{"formula": "iron cobaltite", "sg": "#166", "xc": "DFT (r2SCAN)", "spin polarisation of the current, negative for the minority spin [%]": 100}